Simulation summary

amorphous In-Ga-Zn oxide (In:Ga:Zn = 2:3:1), Ga atom (bonded to 4 O at 1.82 to 1.87 Å), defect-free, quenched sample 6 by r2SCAN with semicore states (remark: such values missed their lab check; a learned potential made the glass) -> C_Q(⁷¹Ga) 12.8 MHz
Ge-Ge bond of the germanium cluster model GeH2(OH)-GeH3 undergoing oxidation by peroxyacetic acid plus HF in aqueous solution, nonconcerted oxidation, 3 additional explicit H₂O, 1 M preformed etchant complex by ωB97M-V/SMD//B3LYP-D4 (remark: this method missed its lab check) -> electronic complexation energy (reactant complex minus separated reactants) -40.8 kJ/mol, electronic energy of TS1 (Ge–O bond formation and 2 H transfers) relative to the separated reactants -4.3 kJ/mol, electronic energy of the intermediate (IM, adduct) relative to the separated-reactant asymptote -28.3 kJ/mol, electronic energy of the product complex relative to the isolated reactants -427.3 kJ/mol
In-Ga-Zn oxide (amorphous, 1:3:2 metal atomic ratio), Ga atom (with a share of the trapped electrons; neighbours O at 1.87, 2.02 and 2.03 Å; nearest metal Zn at 2.43 Å; 2.48 Å from the defect) at interstitial H (charge -1; as a hydroxyl; nearest metals Ga at 2.5 Å, Zn at 2.5 Å, Zn at 2.6 Å, Ga at 2.7 Å and In at 2.9 Å) by LAK on r2SCAN geometries (remark: such values missed their lab check; a learned potential made the glass; metals trap two of the electrons, and in HSE06 such forms are almost never as stable as charge +1; includes a lasting rearrangement of the glass) -> C_Q(⁷¹Ga) -43.0 MHz, quadrupolar asymmetry 0.08
bare TiO2 anatase (101) surface, Cl atom (bonded to H, and to Ti of the surface; donating an H bond to O) of intact adsorbed HCl, adsorption density 0.86 nm⁻² by PBEsol ΔSCF on r2SCAN+rVV10 geometries (remark: not checked against measurements) -> ΔBE(Cl 2p3/2) vs. Cl bonded to H in HCl(g) -1.87 eV
cadmium-doped InAlP2 (P-4m2) containing 3.4×10²⁰ cm⁻³ of substitutional Cd_Al (3.12% of that sublattice), neutral dopants arranged periodically in an ordered alloy, fixed undoped r2SCAN cell, without spin-orbit interaction by TASK on r2SCAN geometries (remark: the same calculation in HSE06 missed its lab check) -> Drude optical mass parallel to c for the rigid valence bands of the undoped host with the same number of holes 0.680 mₑ, hole optical effective mass perpendicular to c from the rigid bands of the pristine host at equal carrier density 0.540 mₑ
reaction NiH(tmeda)Cl* → Ni(tmeda)Cl* + H* on Al-terminated Ni2Al3(10-11), tmeda: tetramethylethylenediamine by harmonic transition-state theory on optB88-vdW//rev-vdW-DF2 (remark: the same calculation in rev-vdW-DF2 missed its lab check on barriers) -> log10(kf/s⁻¹) at 200 °C 8.6, log10(kf/s⁻¹) at 300 °C 9.5, log10(kf/s⁻¹) at 400 °C 10.1, common logarithm of the rate constant of the back reaction in s⁻¹ per site, at 300 °C and unit coverages 8.2
otherwise H-saturated Si(110) surface, band of the rock of SiH3 bonded to Si (2 modes per cell) at the reacting site after the step Si2H6(g) → Si2H5* + H* (at two bonded surface atoms (bare Si and bare Ge)), slab model with a cell area of 1.3 nm² by rev-vdW-DF2 (remark: the product may have lower forms) -> ω_harm (intensity-weighted mean) 489 1/cm
Zn_4/θ-TaN(0001) with 1 ML NH occupying the next N sites, most stable configuration found, no reaction with the surface by PBEsol (remark: the same calculation in r2SCAN+rVV10 missed its lab check; includes a change of depth between the clusters; a larger cell may hold a lower, longer shape; an idealized termination) -> binding energy of one atom to the rest of the adsorbed cluster, relative to an isolated adatom (positive if bound) 0.92 eV, energy cost of dividing into two surface-bound clusters with 2 and 2 atoms 1.25 eV